Relaxed structures from a DFT study of an adatom of Ni on the S face on free-standing monolayer MoSSe (Janus 2H)

They can include metastable forms and reference structures, such as a clean host or a free molecule. Learned potentials proposed many of the starting structures, and made any amorphous part.

A slab (Mo36NiS36Se36), relaxed in HSE06:
109
Lattice="19.289 0 0 -9.6445 16.7047 0 0 0 19" pbc="T T F"
Se 0.001 1.851 7.437
Se 3.215 1.856 7.422
Se 6.428 1.856 7.413
Se 9.645 1.856 7.409
Se 12.863 1.856 7.414
Se 16.075 1.856 7.423
Se -1.607 4.638 7.418
Se 1.607 4.638 7.418
Se 4.822 4.638 7.413
Se 8.037 4.64 7.409
Se 11.253 4.64 7.409
Se 14.468 4.638 7.414
Se -3.215 7.424 7.41
Se 0 7.422 7.412
Se 3.214 7.424 7.41
Se 6.43 7.424 7.409
Se 9.645 7.425 7.409
Se 12.859 7.424 7.409
Se -4.822 10.209 7.409
Se -1.607 10.208 7.409
Se 1.607 10.208 7.409
Se 4.822 10.208 7.41
Se 8.038 10.21 7.413
Se 11.25 10.21 7.413
Se -6.431 12.994 7.417
Se -3.216 12.994 7.412
Se 0 12.993 7.409
Se 3.217 12.993 7.412
Se 6.431 12.993 7.417
Se 9.644 12.992 7.423
Se -8.041 15.779 7.436
Se -4.824 15.777 7.417
Se -1.607 15.777 7.409
Se 1.609 15.777 7.409
Se 4.825 15.777 7.418
Se 8.041 15.779 7.436
Mo 0 -0.001 9.101
Mo 3.227 0.006 9.109
Mo 6.434 -0.001 9.095
Mo 9.645 0 9.091
Mo 12.856 -0.001 9.095
Mo 16.063 0.006 9.109
Mo 1.62 2.791 9.109
Mo 4.826 2.786 9.1
Mo 8.039 2.785 9.092
Mo 11.252 2.784 9.092
Mo 14.464 2.786 9.101
Mo 17.671 2.791 9.109
Mo -3.216 5.572 9.095
Mo 0 5.57 9.099
Mo 3.216 5.572 9.095
Mo 6.431 5.569 9.092
Mo 9.645 5.568 9.091
Mo 12.859 5.569 9.092
Mo -4.822 8.353 9.091
Mo -1.608 8.354 9.092
Mo 1.607 8.353 9.092
Mo 4.822 8.352 9.091
Mo 8.037 8.351 9.092
Mo 11.252 8.351 9.092
Mo -6.427 11.133 9.095
Mo -3.214 11.136 9.092
Mo 0 11.136 9.091
Mo 3.213 11.136 9.092
Mo 6.426 11.133 9.095
Mo 9.644 11.132 9.101
Mo -4.82 13.919 9.099
Mo -1.606 13.92 9.092
Mo 1.607 13.92 9.092
Mo 4.82 13.919 9.099
Mo 8.036 13.907 9.109
Mo 11.253 13.907 9.109
S 3.225 1.861 10.622
S 6.436 1.856 10.611
S 9.645 1.856 10.607
S 12.854 1.856 10.611
S 16.066 1.861 10.622
S 4.826 4.645 10.611
S 8.039 4.641 10.607
S 11.251 4.641 10.607
S 14.464 4.645 10.611
S -1.613 4.653 10.616
S 1.613 4.652 10.616
S -3.216 7.429 10.609
S 0 7.429 10.61
S 3.215 7.428 10.609
S 6.429 7.424 10.607
S 9.645 7.423 10.607
S 12.86 7.425 10.607
S -4.819 10.206 10.609
S -1.607 10.209 10.607
S 1.606 10.209 10.607
S 4.818 10.205 10.609
S 8.034 10.203 10.611
S 11.255 10.203 10.611
S -6.421 12.982 10.616
S -3.21 12.991 10.609
S 0 12.991 10.607
S 3.211 12.99 10.61
S 6.421 12.981 10.616
S 9.644 12.982 10.622
S -4.808 15.775 10.616
S -1.603 15.775 10.608
S 1.604 15.775 10.609
S 4.809 15.775 10.616
S 0.001 1.912 10.668
S -7.988 15.748 10.667
S 7.989 15.748 10.668
Ni -0.001 0 11.591

A slab (Mo36NiS36Se36), relaxed in HSE06:
109
Lattice="19.289 0 0 -9.6445 16.7047 0 0 0 19" pbc="T T F"
Se 8.037 4.637 7.548
Se 6.428 7.424 7.548
Se 9.646 7.424 7.548
Se 3.21 1.85 7.587
Se 12.866 1.849 7.588
Se 6.429 1.851 7.558
Se 9.647 1.851 7.558
Se -1.607 4.615 7.626
Se 1.6 4.638 7.588
Se 4.818 4.637 7.557
Se 11.256 4.637 7.557
Se 14.475 4.638 7.588
Se -3.211 7.413 7.578
Se -0.004 7.413 7.578
Se 3.21 7.424 7.558
Se 12.864 7.424 7.558
Se -4.82 10.209 7.563
Se -1.607 10.205 7.566
Se 1.606 10.209 7.564
Se 4.819 10.211 7.558
Se 8.037 10.213 7.557
Se 11.255 10.211 7.558
Se -6.436 13 7.577
Se -3.217 12.993 7.566
Se 0.003 12.993 7.567
Se 3.222 13.001 7.578
Se 6.428 13 7.587
Se 9.648 12.999 7.587
Se -8.058 15.789 7.626
Se -4.832 15.777 7.577
Se -1.606 15.774 7.563
Se 1.62 15.778 7.578
Se 4.845 15.789 7.627
Se -0.016 1.846 7.686
Se 16.092 1.846 7.686
Se 8.038 15.796 7.685
Mo 6.434 -0.002 9.247
Mo 9.642 -0.002 9.247
Mo 4.834 2.785 9.248
Mo 8.038 2.784 9.235
Mo 11.241 2.785 9.248
Mo 3.223 5.576 9.248
Mo 6.432 5.569 9.231
Mo 9.643 5.569 9.231
Mo 12.852 5.577 9.248
Mo 8.037 8.349 9.231
Mo -4.823 8.355 9.247
Mo 1.608 8.355 9.248
Mo 4.823 8.351 9.236
Mo 11.252 8.351 9.235
Mo -6.427 11.133 9.247
Mo -3.214 11.136 9.247
Mo 0 11.136 9.247
Mo 3.213 11.134 9.248
Mo 6.426 11.125 9.248
Mo 9.649 11.125 9.248
Mo -1.607 13.919 9.247
Mo 1.639 2.801 9.284
Mo 14.437 2.801 9.284
Mo -3.219 5.578 9.281
Mo 0.004 5.578 9.281
Mo -1.607 8.356 9.256
Mo -8.029 13.911 9.28
Mo -4.818 13.917 9.256
Mo 1.605 13.918 9.256
Mo 4.817 13.912 9.281
Mo 8.038 13.884 9.284
Mo -6.418 16.703 9.28
Mo 3.205 16.703 9.281
Mo -1.606 2.812 9.367
Mo -9.619 16.69 9.366
Mo 6.408 16.691 9.367
S 8.037 4.642 10.747
S 6.433 7.422 10.747
S 9.642 7.422 10.747
S 3.257 1.863 10.785
S 6.442 1.858 10.759
S 9.633 1.858 10.759
S 12.819 1.864 10.786
S 4.836 4.647 10.756
S 11.239 4.647 10.756
S -1.607 4.692 10.827
S 1.636 4.671 10.785
S 14.439 4.672 10.785
S -3.22 7.444 10.777
S 0.005 7.444 10.777
S 3.223 7.432 10.759
S 12.851 7.433 10.759
S -4.821 10.208 10.763
S -1.607 10.214 10.766
S 1.607 10.208 10.763
S 4.819 10.196 10.759
S 8.037 10.192 10.756
S 11.255 10.196 10.759
S -6.414 12.977 10.777
S -3.209 12.989 10.766
S -0.004 12.989 10.766
S 3.201 12.978 10.777
S 6.417 12.952 10.785
S 9.659 12.951 10.785
S -7.991 15.75 10.826
S -4.801 15.77 10.777
S -1.607 15.775 10.763
S 1.588 15.771 10.777
S 4.78 15.751 10.827
S 0.12 1.924 10.904
S 15.957 1.926 10.904
S 8.04 15.637 10.905
Ni 17.682 0.926 11.452

A slab (Mo36NiS36Se36, charge -1, net moment 1 μB), relaxed in r2SCAN+rVV10:
109
Lattice="19.4219 0 0 -9.7109 16.8198 0 0 0 19" pbc="T T F"
Se 3.232 1.864 7.624
Se 6.475 1.866 7.591
Se 9.716 1.865 7.592
Se 12.958 1.864 7.625
Se 1.612 4.67 7.624
Se 4.853 4.67 7.591
Se 8.095 4.671 7.581
Se 11.336 4.67 7.592
Se 14.577 4.669 7.625
Se -3.231 7.466 7.611
Se -0.002 7.467 7.611
Se 3.235 7.476 7.591
Se 6.475 7.477 7.581
Se 9.715 7.477 7.581
Se 12.955 7.476 7.592
Se -4.852 10.28 7.596
Se -1.617 10.277 7.598
Se 1.618 10.28 7.595
Se 4.855 10.283 7.592
Se 8.095 10.285 7.591
Se 11.334 10.283 7.592
Se -6.478 13.091 7.611
Se -3.237 13.084 7.598
Se 0.004 13.084 7.598
Se 3.245 13.09 7.611
Se 6.475 13.092 7.624
Se 9.714 13.091 7.625
Se -4.864 15.887 7.611
Se -1.617 15.884 7.595
Se 1.63 15.887 7.611
Se -0.012 1.861 7.725
Se 16.205 1.859 7.73
Se -1.617 4.654 7.657
Se -8.108 15.896 7.657
Se 4.873 15.895 7.657
Se 8.095 15.905 7.727
Mo 6.48 0 9.288
Mo 1.653 2.822 9.331
Mo 4.87 2.806 9.288
Mo 8.095 2.805 9.275
Mo 11.32 2.806 9.29
Mo 14.536 2.823 9.33
Mo -3.239 5.619 9.323
Mo 0.004 5.62 9.32
Mo 3.247 5.616 9.288
Mo 6.478 5.608 9.272
Mo 9.711 5.609 9.27
Mo 12.942 5.616 9.29
Mo -4.854 8.415 9.286
Mo -1.617 8.416 9.295
Mo 1.622 8.415 9.287
Mo 4.859 8.41 9.274
Mo 8.095 8.408 9.271
Mo 11.331 8.409 9.276
Mo -6.469 11.211 9.287
Mo -3.235 11.214 9.287
Mo 0.001 11.214 9.284
Mo 3.235 11.21 9.286
Mo 6.472 11.203 9.29
Mo 9.718 11.201 9.288
Mo -8.082 14.008 9.323
Mo -4.849 14.014 9.294
Mo -1.617 14.016 9.285
Mo 1.615 14.014 9.296
Mo 4.848 14.008 9.321
Mo 8.095 13.98 9.331
Mo -6.46 16.816 9.321
Mo -0.003 16.818 9.286
Mo 3.226 16.817 9.322
Mo -1.609 2.842 9.408
Mo -9.677 16.806 9.407
Mo 6.442 16.796 9.41
S 3.286 1.875 10.831
S 6.488 1.873 10.803
S 9.7 1.87 10.803
S 12.907 1.875 10.833
S 1.647 4.71 10.831
S 4.871 4.679 10.801
S 8.096 4.676 10.792
S 11.317 4.682 10.802
S 14.54 4.708 10.833
S -3.241 7.5 10.822
S 0.007 7.498 10.821
S 3.249 7.486 10.803
S 6.479 7.475 10.791
S 9.71 7.473 10.792
S 12.943 7.486 10.804
S -4.853 10.279 10.807
S -1.615 10.287 10.81
S 1.618 10.281 10.807
S 4.853 10.266 10.803
S 8.096 10.263 10.802
S 11.336 10.268 10.804
S 6.458 13.042 10.832
S 9.73 13.039 10.832
S -6.454 13.067 10.822
S -3.23 13.08 10.81
S -0.005 13.078 10.81
S 3.222 13.066 10.821
S -4.832 15.878 10.821
S -1.616 15.884 10.807
S 1.597 15.88 10.822
S -1.615 4.728 10.874
S -8.045 15.86 10.874
S 4.807 15.856 10.875
S 0.126 1.94 10.967
S 16.065 1.94 10.965
S 8.095 15.744 10.966
Ni 17.806 0.935 11.419

A slab (Mo36NiS36Se36, charge -1, net moment 3 μB), relaxed in r2SCAN+rVV10:
109
Lattice="19.4219 0 0 -9.7109 16.8198 0 0 0 19" pbc="T T F"
Se 3.216 1.858 7.828
Se 6.469 1.866 7.77
Se 9.717 1.866 7.77
Se 12.971 1.858 7.828
Se -1.618 4.7 7.827
Se 1.599 4.658 7.828
Se 4.844 4.665 7.777
Se 8.093 4.671 7.759
Se 11.343 4.665 7.777
Se 14.587 4.657 7.828
Se -3.236 7.475 7.794
Se 0.001 7.475 7.794
Se 3.233 7.472 7.77
Se 6.474 7.476 7.758
Se 9.713 7.476 7.758
Se 12.954 7.472 7.77
Se -4.852 10.28 7.765
Se -1.618 10.279 7.765
Se 1.617 10.28 7.765
Se 4.856 10.284 7.77
Se 8.093 10.292 7.777
Se 11.33 10.284 7.77
Se -6.473 13.082 7.794
Se -3.236 13.082 7.765
Se 0 13.082 7.765
Se 3.238 13.082 7.794
Se 6.477 13.106 7.827
Se 9.709 13.106 7.827
Se -8.067 15.871 7.827
Se -4.855 15.885 7.794
Se -1.618 15.882 7.765
Se 1.62 15.885 7.794
Se 4.832 15.871 7.827
Se -0.053 1.838 8.021
Se 16.24 1.838 8.021
Se 8.093 15.947 8.021
Mo 4.872 2.8 9.477
Mo 8.093 2.804 9.453
Mo 11.315 2.8 9.477
Mo -3.229 5.649 9.524
Mo -0.006 5.649 9.524
Mo 3.243 5.621 9.477
Mo 6.477 5.607 9.451
Mo 9.71 5.607 9.451
Mo 12.944 5.621 9.477
Mo -4.859 8.426 9.464
Mo -1.618 8.434 9.472
Mo 1.623 8.426 9.464
Mo 4.857 8.409 9.453
Mo 8.093 8.407 9.45
Mo 11.33 8.409 9.453
Mo -6.461 11.201 9.464
Mo -3.232 11.215 9.456
Mo -0.003 11.215 9.456
Mo 3.226 11.201 9.464
Mo 6.464 11.201 9.476
Mo 9.722 11.201 9.477
Mo -8.051 14.001 9.524
Mo -4.833 14.004 9.472
Mo -1.618 14.012 9.456
Mo 1.598 14.004 9.472
Mo 4.816 14.001 9.524
Mo -6.44 16.792 9.524
Mo -3.22 16.815 9.464
Mo -0.015 16.815 9.464
Mo 3.204 16.792 9.524
Mo 1.664 2.829 9.551
Mo 14.523 2.828 9.552
Mo 8.093 13.965 9.551
Mo -1.617 3.033 9.665
Mo -9.511 16.705 9.664
Mo 6.276 16.705 9.664
S 3.302 1.866 11.031
S 6.495 1.867 10.986
S 9.692 1.867 10.986
S 12.885 1.866 11.032
S 1.65 4.729 11.031
S 4.872 4.681 10.985
S 8.093 4.675 10.971
S 11.315 4.681 10.985
S 14.537 4.729 11.032
S -3.246 7.535 11.008
S 0.011 7.535 11.008
S 3.247 7.493 10.986
S 6.478 7.474 10.971
S 9.709 7.474 10.971
S 12.94 7.493 10.986
S -4.846 10.284 10.986
S -1.618 10.298 10.988
S 1.61 10.284 10.986
S 4.845 10.262 10.986
S 8.093 10.261 10.985
S 11.342 10.262 10.986
S -6.426 13.043 11.008
S 3.191 13.043 11.008
S 6.441 13.027 11.031
S 9.746 13.027 11.031
S -3.22 13.072 10.988
S -0.016 13.072 10.988
S -4.798 15.864 11.008
S -1.618 15.874 10.986
S 1.562 15.864 11.008
S -1.618 4.852 11.149
S -7.936 15.795 11.149
S 4.701 15.795 11.148
Ni 17.805 0.934 11.242
S 0.162 1.963 11.206
S 16.024 1.961 11.207
S 8.094 15.698 11.206

A slab (Mo36NiS36Se36, charge -1, net moment 1 μB), relaxed in r2SCAN+rVV10:
109
Lattice="19.4219 0 0 -9.7109 16.8198 0 0 0 19" pbc="T T F"
Se 0 1.871 7.439
Se 3.238 1.869 7.433
Se 6.472 1.869 7.427
Se 9.711 1.869 7.424
Se 12.95 1.869 7.427
Se 16.185 1.869 7.433
Se -1.618 4.672 7.429
Se 1.619 4.672 7.429
Se 4.855 4.669 7.428
Se 8.092 4.671 7.424
Se 11.33 4.671 7.424
Se 14.567 4.669 7.427
Se -3.237 7.475 7.424
Se 0 7.474 7.425
Se 3.237 7.475 7.424
Se 6.475 7.474 7.424
Se 9.711 7.475 7.424
Se 12.948 7.475 7.424
Se -4.855 10.278 7.423
Se -1.618 10.278 7.423
Se 1.619 10.278 7.423
Se 4.855 10.278 7.423
Se 8.094 10.28 7.427
Se 11.328 10.28 7.427
Se -6.473 13.081 7.429
Se -3.238 13.082 7.425
Se 0 13.081 7.423
Se 3.238 13.082 7.425
Se 6.474 13.081 7.429
Se 9.711 13.081 7.433
Se -8.09 15.883 7.439
Se -4.855 15.885 7.429
Se -1.618 15.885 7.423
Se 1.619 15.885 7.423
Se 4.855 15.885 7.429
Se 8.09 15.883 7.439
Mo 0 -0.001 9.092
Mo 3.249 0.006 9.126
Mo 6.478 -0.002 9.115
Mo 9.711 0 9.111
Mo 16.173 0.006 9.126
Mo 1.63 2.809 9.126
Mo 4.857 2.803 9.12
Mo 8.094 2.803 9.114
Mo 11.329 2.803 9.114
Mo 14.565 2.804 9.12
Mo 17.792 2.81 9.126
Mo -3.238 5.61 9.116
Mo 0 5.609 9.117
Mo 3.238 5.61 9.116
Mo 6.475 5.607 9.114
Mo 9.711 5.606 9.111
Mo 12.948 5.607 9.114
Mo -4.855 8.409 9.111
Mo -1.618 8.41 9.113
Mo 1.618 8.41 9.113
Mo 4.856 8.409 9.111
Mo 8.092 8.408 9.114
Mo 11.33 8.408 9.114
Mo -6.471 11.21 9.115
Mo -3.236 11.212 9.113
Mo 0 11.213 9.11
Mo 3.236 11.212 9.112
Mo 6.471 11.21 9.115
Mo 9.711 11.211 9.119
Mo -4.853 14.014 9.116
Mo -1.618 14.015 9.112
Mo 1.618 14.015 9.113
Mo 4.853 14.014 9.116
Mo 8.093 14.002 9.125
Mo 11.33 14.002 9.125
Mo 3.234 16.818 9.115
S 3.244 1.872 10.644
S 6.478 1.869 10.636
S 9.711 1.866 10.633
S 12.945 1.869 10.636
S 16.178 1.872 10.644
S -1.622 4.684 10.639
S 1.622 4.683 10.639
S 4.858 4.674 10.636
S 8.095 4.672 10.633
S 11.328 4.673 10.633
S 14.564 4.674 10.636
S -3.238 7.479 10.633
S 0 7.478 10.634
S 3.239 7.479 10.633
S 6.473 7.476 10.633
S 9.711 7.473 10.633
S 12.95 7.476 10.633
S -4.852 10.274 10.633
S -1.616 10.279 10.632
S 1.617 10.279 10.632
S 4.853 10.274 10.633
S 8.091 10.275 10.636
S 11.331 10.275 10.636
S -6.465 13.072 10.638
S -3.234 13.08 10.634
S 0 13.079 10.632
S 3.235 13.08 10.634
S 6.465 13.072 10.639
S 9.711 13.074 10.644
S -4.843 15.882 10.639
S -1.613 15.884 10.633
S 1.614 15.884 10.633
S 4.844 15.882 10.639
S 0 1.917 10.69
S -8.05 15.86 10.69
S 8.051 15.86 10.69
Ni 0 -0.001 11.577

A slab (Mo36NiS36Se36, charge -2, net moment 2 μB), relaxed in r2SCAN+rVV10:
109
Lattice="19.4219 0 0 -9.7109 16.8198 0 0 0 19" pbc="T T F"
Se 3.231 1.863 7.631
Se 6.473 1.865 7.597
Se 9.714 1.865 7.597
Se 12.956 1.863 7.631
Se 1.611 4.668 7.631
Se 4.852 4.669 7.596
Se 8.094 4.67 7.586
Se 11.335 4.669 7.596
Se 14.576 4.668 7.631
Se -3.232 7.466 7.616
Se -0.003 7.466 7.616
Se 3.233 7.475 7.597
Se 6.474 7.476 7.586
Se 9.713 7.476 7.586
Se 12.954 7.475 7.597
Se -4.853 10.28 7.6
Se -1.617 10.276 7.603
Se 1.618 10.28 7.6
Se 4.854 10.283 7.597
Se 8.094 10.284 7.596
Se 11.333 10.283 7.597
Se -6.479 13.09 7.616
Se -3.238 13.083 7.603
Se 0.003 13.083 7.603
Se 3.244 13.09 7.616
Se 6.474 13.091 7.631
Se 9.713 13.091 7.631
Se -4.864 15.886 7.616
Se -1.617 15.883 7.6
Se 1.63 15.886 7.616
Se -0.015 1.859 7.736
Se 16.202 1.859 7.736
Se -1.617 4.655 7.662
Se -8.106 15.894 7.662
Se 4.872 15.894 7.662
Se 8.094 15.904 7.736
Mo 1.654 2.823 9.336
Mo 4.869 2.806 9.293
Mo 8.094 2.805 9.278
Mo 11.319 2.806 9.293
Mo 14.533 2.823 9.336
Mo -3.238 5.619 9.326
Mo 0.003 5.619 9.326
Mo 3.247 5.615 9.293
Mo 6.477 5.607 9.274
Mo 9.71 5.607 9.274
Mo 12.94 5.615 9.293
Mo -4.855 8.415 9.29
Mo -1.617 8.416 9.298
Mo 1.62 8.415 9.29
Mo 4.858 8.409 9.278
Mo 8.094 8.408 9.274
Mo 11.329 8.409 9.278
Mo -6.468 11.21 9.29
Mo -3.236 11.213 9.289
Mo 0.001 11.213 9.289
Mo 3.234 11.21 9.29
Mo 6.472 11.201 9.293
Mo 9.715 11.201 9.293
Mo -8.081 14.008 9.326
Mo -4.849 14.013 9.298
Mo -1.617 14.016 9.289
Mo 1.614 14.013 9.298
Mo 4.847 14.008 9.326
Mo 8.094 13.977 9.336
Mo -6.461 16.815 9.326
Mo -3.231 16.817 9.29
Mo -0.004 16.817 9.29
Mo 3.226 16.815 9.326
Mo -1.617 2.846 9.412
Mo -9.673 16.798 9.412
Mo 6.438 16.798 9.412
S 3.284 1.874 10.834
S 6.488 1.871 10.804
S 9.699 1.871 10.804
S 12.903 1.874 10.834
S 1.647 4.709 10.834
S 4.871 4.68 10.803
S 8.094 4.676 10.792
S 11.316 4.68 10.803
S 14.54 4.709 10.834
S -3.241 7.499 10.822
S 0.006 7.499 10.822
S 3.246 7.486 10.804
S 6.478 7.473 10.792
S 9.709 7.473 10.792
S 12.941 7.486 10.804
S -4.852 10.28 10.808
S -1.617 10.286 10.81
S 1.618 10.28 10.808
S 4.852 10.266 10.804
S 8.094 10.262 10.803
S 11.335 10.266 10.804
S 6.456 13.04 10.834
S 9.731 13.04 10.834
S -6.455 13.065 10.823
S -3.229 13.078 10.81
S -0.005 13.078 10.81
S 3.22 13.065 10.822
S -4.831 15.878 10.822
S -1.617 15.883 10.808
S 1.596 15.878 10.822
S -1.617 4.729 10.877
S -8.042 15.857 10.877
S 4.807 15.857 10.877
S 0.125 1.94 10.969
S 16.062 1.94 10.969
S 8.094 15.743 10.969
Ni 17.804 0.934 11.414

A slab (Mo36NiS36Se36, charge -2), relaxed in r2SCAN+rVV10:
109
Lattice="19.4219 0 0 -9.7109 16.8198 0 0 0 19" pbc="T T F"
Se 3.23 1.863 7.632
Se 6.472 1.864 7.596
Se 9.715 1.864 7.595
Se 12.957 1.863 7.63
Se 1.611 4.668 7.632
Se 4.851 4.669 7.594
Se 8.094 4.671 7.582
Se 11.337 4.67 7.593
Se 14.578 4.669 7.63
Se -3.23 7.467 7.618
Se -0.003 7.466 7.618
Se 3.233 7.476 7.597
Se 6.474 7.477 7.582
Se 9.715 7.477 7.582
Se 12.956 7.476 7.596
Se -4.851 10.28 7.601
Se -1.617 10.277 7.605
Se 1.618 10.28 7.601
Se 4.854 10.283 7.595
Se 8.095 10.286 7.593
Se 11.335 10.284 7.596
Se -6.478 13.091 7.617
Se -3.237 13.083 7.605
Se 0.003 13.083 7.605
Se 3.244 13.091 7.616
Se 6.475 13.092 7.63
Se 9.714 13.092 7.63
Se -4.864 15.887 7.617
Se -1.617 15.883 7.6
Se 1.63 15.886 7.616
Se -0.016 1.86 7.737
Se 16.203 1.86 7.736
Se -1.616 4.655 7.663
Se -8.106 15.895 7.662
Se 4.873 15.895 7.661
Se 8.095 15.905 7.736
Mo 1.653 2.823 9.338
Mo 4.869 2.808 9.292
Mo 8.094 2.806 9.275
Mo 11.319 2.808 9.29
Mo 14.534 2.823 9.336
Mo -3.236 5.619 9.326
Mo 0.003 5.619 9.328
Mo 3.248 5.615 9.292
Mo 6.477 5.608 9.27
Mo 9.712 5.607 9.27
Mo 12.94 5.615 9.291
Mo -4.854 8.416 9.291
Mo -1.616 8.416 9.301
Mo 1.621 8.416 9.291
Mo 4.859 8.409 9.276
Mo 8.094 8.409 9.27
Mo 11.33 8.409 9.276
Mo -6.467 11.21 9.29
Mo -3.235 11.213 9.291
Mo 0.003 11.213 9.29
Mo 3.234 11.21 9.29
Mo 6.473 11.201 9.29
Mo 9.716 11.201 9.291
Mo -8.08 14.01 9.326
Mo -4.848 14.014 9.3
Mo -1.617 14.018 9.29
Mo 1.615 14.014 9.299
Mo 4.847 14.01 9.325
Mo 8.094 13.978 9.336
Mo -6.461 16.815 9.327
Mo -3.23 16.817 9.29
Mo -0.004 16.818 9.289
Mo 3.228 16.815 9.325
Mo -1.618 2.847 9.414
Mo -9.672 16.798 9.413
Mo 6.439 16.798 9.412
S 3.285 1.874 10.834
S 6.489 1.872 10.802
S 9.7 1.872 10.802
S 12.902 1.874 10.832
S 1.648 4.71 10.835
S 4.873 4.681 10.802
S 8.094 4.677 10.789
S 11.316 4.681 10.8
S 14.54 4.71 10.833
S -3.241 7.499 10.824
S 0.008 7.499 10.824
S 3.248 7.486 10.803
S 6.48 7.474 10.789
S 9.709 7.473 10.788
S 12.941 7.486 10.803
S -4.852 10.28 10.81
S -1.617 10.287 10.812
S 1.62 10.28 10.81
S 4.853 10.266 10.802
S 8.094 10.262 10.801
S 11.335 10.266 10.802
S 6.457 13.039 10.832
S 9.732 13.039 10.833
S -6.455 13.066 10.823
S -3.229 13.079 10.812
S -0.004 13.079 10.811
S 3.222 13.066 10.822
S -4.83 15.879 10.823
S -1.616 15.885 10.809
S 1.597 15.879 10.822
S -1.617 4.729 10.879
S -8.042 15.857 10.879
S 4.808 15.857 10.877
S 0.123 1.939 10.969
S 16.062 1.94 10.968
S 8.094 15.743 10.968
Ni 17.803 0.934 11.418

A slab (Mo36NiS36Se36, charge -2, net moment 2 μB), relaxed in r2SCAN+rVV10:
109
Lattice="19.4219 0 0 -9.7109 16.8198 0 0 0 19" pbc="T T F"
Se 3.23 1.862 7.632
Se 6.472 1.864 7.598
Se 9.713 1.864 7.598
Se 12.955 1.862 7.632
Se 1.61 4.668 7.632
Se 4.85 4.668 7.597
Se 8.093 4.67 7.587
Se 11.335 4.668 7.597
Se 14.575 4.668 7.632
Se -3.233 7.465 7.618
Se -0.004 7.465 7.618
Se 3.232 7.475 7.598
Se 6.473 7.475 7.587
Se 9.713 7.475 7.587
Se 12.953 7.475 7.598
Se -4.854 10.279 7.601
Se -1.618 10.276 7.605
Se 1.617 10.279 7.601
Se 4.853 10.282 7.598
Se 8.093 10.284 7.597
Se 11.332 10.282 7.598
Se -6.48 13.089 7.618
Se -3.239 13.082 7.605
Se 0.002 13.082 7.605
Se 3.243 13.089 7.618
Se 6.473 13.09 7.632
Se 9.712 13.09 7.632
Se -4.865 15.886 7.618
Se -1.618 15.882 7.601
Se 1.629 15.886 7.618
Se -0.016 1.858 7.738
Se 16.202 1.858 7.738
Se -1.618 4.654 7.663
Se -8.107 15.893 7.663
Se 4.871 15.893 7.663
Se 8.093 15.903 7.738
Mo 1.653 2.823 9.338
Mo 4.868 2.806 9.294
Mo 8.093 2.804 9.279
Mo 11.318 2.806 9.294
Mo 14.532 2.822 9.338
Mo -3.238 5.619 9.327
Mo 0.002 5.618 9.327
Mo 3.246 5.614 9.294
Mo 6.476 5.606 9.275
Mo 9.709 5.606 9.275
Mo 12.939 5.614 9.294
Mo -4.856 8.415 9.292
Mo -1.618 8.416 9.3
Mo 1.619 8.415 9.291
Mo 4.857 8.408 9.279
Mo 8.093 8.407 9.275
Mo 11.328 8.408 9.279
Mo -6.469 11.209 9.292
Mo -3.237 11.212 9.29
Mo 0 11.212 9.29
Mo 3.233 11.209 9.291
Mo 6.471 11.2 9.294
Mo 9.714 11.2 9.294
Mo -8.082 14.008 9.327
Mo -4.85 14.013 9.3
Mo -1.618 14.016 9.29
Mo 1.613 14.012 9.3
Mo 4.845 14.008 9.327
Mo 8.093 13.976 9.338
Mo -6.462 16.813 9.327
Mo -3.232 16.816 9.291
Mo -0.005 16.816 9.291
Mo 3.225 16.814 9.327
Mo -1.618 2.847 9.414
Mo -9.672 16.796 9.414
Mo 6.436 16.797 9.414
S 3.283 1.873 10.835
S 6.487 1.87 10.805
S 9.698 1.87 10.805
S 12.902 1.873 10.835
S 1.646 4.709 10.835
S 4.87 4.68 10.805
S 8.093 4.675 10.794
S 11.315 4.68 10.805
S 14.539 4.709 10.835
S -3.242 7.499 10.824
S 0.006 7.498 10.824
S 3.245 7.485 10.805
S 6.478 7.473 10.793
S 9.708 7.473 10.794
S 12.94 7.485 10.805
S -4.853 10.279 10.81
S -1.618 10.286 10.812
S 1.617 10.279 10.81
S 4.851 10.266 10.805
S 8.093 10.261 10.805
S 11.334 10.266 10.806
S 6.455 13.038 10.835
S 9.73 13.039 10.835
S -6.456 13.064 10.824
S -3.23 13.077 10.812
S -0.006 13.077 10.812
S 3.219 13.064 10.824
S -4.832 15.877 10.824
S -1.618 15.882 10.81
S 1.595 15.877 10.824
S -1.618 4.729 10.88
S -8.042 15.855 10.88
S 4.805 15.856 10.879
S 0.124 1.939 10.969
S 16.062 1.939 10.97
S 8.093 15.742 10.97
Ni 17.804 0.933 11.413
